Zr6PtIn (space group Pm-3) / PET-MAD-S 1.6 (machine-learned potential) / longitudinal speed of sound in a polycrystal 4.280 km/s / transverse speed of sound in a polycrystal 2.193 km/s / elastic Debye temperature 263.6 K
Na3SeO4H (space group P-43m) / MACE-MPA-0 (machine-learned potential) / longitudinal speed of sound in a polycrystal 4.230 km/s / transverse speed of sound in a polycrystal 1.824 km/s / elastic Debye temperature 249.5 K
ZrVCr4 (space group F-43m) / PBEsol / longitudinal speed of sound in a polycrystal 6.568 km/s / transverse speed of sound in a polycrystal 3.132 km/s / elastic Debye temperature 441.6 K
TaTiZn4 (space group Pmmm) / PBEsol / longitudinal speed of sound in a polycrystal 5.329 km/s / transverse speed of sound in a polycrystal 3.139 km/s / elastic Debye temperature 422.6 K
Ga2AlP2As (space group Cm) / PBEsol / longitudinal speed of sound in a polycrystal 5.993 km/s / transverse speed of sound in a polycrystal 3.443 km/s / elastic Debye temperature 412.5 K
antifluorite dicalcium stannide / PET-OMAD-S (machine-learned potential) / longitudinal speed of sound in a polycrystal 4.413 km/s / transverse speed of sound in a polycrystal 2.161 km/s / elastic Debye temperature 221.7 K
Ti2Ru6B (space group Fm-3m) / SevenNet-0 (machine-learned potential) / longitudinal speed of sound in a polycrystal 5.240 km/s / transverse speed of sound in a polycrystal 1.392 km/s / elastic Debye temperature 197.1 K
TaAgPd (space group Ama2) / SOGGA / longitudinal speed of sound in a polycrystal 4.703 km/s / transverse speed of sound in a polycrystal 2.301 km/s / elastic Debye temperature 306.8 K
Ir2PdIn2Ga (space group I4mm) / PBEsol / longitudinal speed of sound in a polycrystal 4.269 km/s / transverse speed of sound in a polycrystal 1.930 km/s / elastic Debye temperature 257.9 K
Zn3HgSSeTe2 (space group Cm) / PBEsol / longitudinal speed of sound in a polycrystal 3.733 km/s / transverse speed of sound in a polycrystal 1.919 km/s / elastic Debye temperature 217.0 K
Ag3Al2GaS6 (space group P31m) / PBEsol / longitudinal speed of sound in a polycrystal 5.110 km/s / transverse speed of sound in a polycrystal 2.587 km/s / elastic Debye temperature 329.2 K
MnV4W (space group F-43m) / MACE-MPA-0 (machine-learned potential) / longitudinal speed of sound in a polycrystal 5.318 km/s / transverse speed of sound in a polycrystal 2.823 km/s / elastic Debye temperature 388.7 K
Fr2Rb6TeSe3 (space group Fmm2) / PBEsol / longitudinal speed of sound in a polycrystal 2.324 km/s / transverse speed of sound in a polycrystal 1.187 km/s / elastic Debye temperature 110.3 K
NiAg7 (space group Fm-3m) / SevenNet-l3i5 (machine-learned potential) / longitudinal speed of sound in a polycrystal 3.967 km/s / transverse speed of sound in a polycrystal 1.794 km/s / elastic Debye temperature 233.5 K
BaCa3Pd (space group Pm-3m) / LDA / longitudinal speed of sound in a polycrystal 3.591 km/s / transverse speed of sound in a polycrystal 1.885 km/s / elastic Debye temperature 191.3 K
BaSr3Sn2S8 (space group C2) / PBEsol / longitudinal speed of sound in a polycrystal 3.666 km/s / transverse speed of sound in a polycrystal 2.045 km/s / elastic Debye temperature 224.8 K